Calculated properties

As measured, unstrained LaCl3 (hexagonal, P63/m) has a static permittivity of 8.02 (single crystal, in the basal plane, 82 K, IR reststrahlen reflection fit). With DFT (PBE), we obtain for LaCl3 (space group P63/m) (in the LaBr3 lattice) (remark: doubtful) an ε(0) of 16.7.
With DFT (PBEsol), we obtain for KBe2BO3F2 (space group R32) an ε(0) of 5.7.
With DFT (PBEsol), we obtain for BaFBr (space group P4/nmm) (in the BaFCl lattice) an ε(0) of 7.7.
Calculations on ScCu2GaO4 (space group P2/m) with DFT (PBE) yield an ε(0) of 13.2.
With DFT (PBEsol), we obtain for ordered YSc0.5In0.5N2 (space group R3m) an ε(0) of 53.0.
With DFT (PBE), we obtain for ordered BaZr0.5Ti0.5O3 (space group Amm2) (in the Pb2ZrTiO6 lattice) an ε(0) of 35.9.
With DFT (PBEsol), we obtain for ordered Ge0.5Si0.5O2 (space group Cmmm) (+2.4% uniaxial deformation along [100], cell otherwise fixed) an ε(0) of 13.6.
Calculations on Ca4P2O (space group I4/mmm) with DFT (PBE) yield an ε(0) of 32.0.
Experimentally, unstrained BaZrO3 (perovskite, Pm-3m) has a static permittivity of 43 (298 K). With DFT (PBE), we obtain for cubic BaZrO3 (space group Pm-3m) (+1.5% biaxial strain in the (001) plane) an ε(0) of 126.9.
With DFT (PBE), we obtain for InAl3Sb4 (space group Pmm2) (-0.75% biaxial strain in the (100) plane) (remark: doubtful) an ε(0) of 15.9.
Calculations on Sc2GaN3 (space group Immm) (at 10 gigapascals) with DFT (PBE) yield an ε(0) of 54.7.
Experimentally, MgTiO3 (R-3) has a static permittivity of 17. With r2SCAN+D3(BJ)-ATM, we obtain for MgTiO3 (space group P4mm) an ε(0) of 12.8.
Experiment gives unstrained AlPO4 (phase not stated) a static permittivity of 3 (microwave dielectric ceramic). Calculations on AlPO4 (space group I-4) (-2% equibiaxial strain in (001)) with r2SCAN meta-GGA yield an ε(0) of 3.7.
In experiments on unstrained GaN (hexagonal, P63mc), the static permittivity is 9 (298 K). With DFT (PBE), we obtain for wurtzite GaN (space group P63mc) (-2% equibiaxial strain in (0001)) an ε(0) of 10.4.
With DFT (PBE), we obtain for cubic K2PtBr6 (in the K2PtCl6 lattice) (remark: doubtful) an ε(0) of 8.4.
In the lab, unstrained AlN (wurtzite, P63mc) shows a static permittivity of 9.14. With DFT (PBE), we obtain for layered hexagonal AlN (space group P63/mmc) (+1.2% uniaxial strain parallel to [0001]) an ε(0) of 148.8.
Calculations on BaCd2P2 (space group P-3m1) (+0.5% equibiaxial strain in (11-20)) with DFT (PBE) (remark: doubtful) yield an ε(0) of 24.2.
With PBE+D3(BJ), we obtain for ordered W0.5Mo0.5SSe (space group P-6m2) (-0.5% equibiaxial strain in (0001)) (remark: doubtful) an ε(0) of 13.5.
With DFT (PBE), we obtain for Mg4SnN4 (space group P-43m) (remark: doubtful) an ε(0) of 14.0.
In the lab, unstrained CdF2 (Fm-3m) shows a static permittivity of 8.33 (300 K, at 0.1-10 MHz). Calculations on fluorite CdF2 (space group Fm-3m) (on the lattice of CaF2) with PBE+D3 yield an ε(0) of 9.1.
As measured, SrF2 (Fm-3m) has a static permittivity of 6.5 (fluorite, 298 K). Calculations on strontiofluorite (SrF2) with DFT (PBEsol) yield an ε(0) of 7.1.
With DFT (PBEsol), we obtain for Ba2ZrPbO6 (space group Fm-3m) (-1% equibiaxial strain in (111)) an ε(0) of 45.7.
Experiment gives Si2N2O (Cmc21) a static permittivity of 6.1 (ceramic, sintered with lithium oxide additive). Calculations on sinoite (Si2N2O) (+3% uniaxial deformation along [010], cell otherwise fixed) with DFT (PBE) yield an ε(0) of 6.3.
Calculations on ZnSiN2 (space group P3m1) with DFT (PBE) (remark: doubtful) yield an ε(0) of 10.9.
Calculations on ordered In0.6Al0.4P (space group Imm2) with DFT (PBEsol) yield an ε(0) of 12.4.
Calculations on RbPF6 (space group R-3) with r2SCAN meta-GGA yield an ε(0) of 4.5.
With DFT (PBEsol), we obtain for RbBiF6 (space group R-3) an ε(0) of 6.7.
Calculations on sulvanite-type Cu3TaS4 with DFT (PBEsol) yield an ε(0) of 6.6.
Experimentally, MgS (rock salt, Fm-3m) has a static permittivity of 11. With AM05, we obtain for NiAs-type MgS (space group P63/mmc) an ε(0) of 13.6.
With DFT (PBEsol), we obtain for MgZnO2 (space group P4/mmm) (+3% biaxial strain in the (001) plane, other dimensions held) an ε(0) of 24.6.
Measurements on BN (phase not stated) find a static permittivity of 7.1 (298 K, from infrared measurement). With DFT (PBE), we obtain for w-BN (space group P63mc) an ε(0) of 6.9.
Measurements on NaNbO3 (Pbcm) find a static permittivity of 260 (298 K, at 1 kHz). With DFT (PBEsol), we obtain for NaNbO3 (space group Amm2) an ε(0) of 220.5.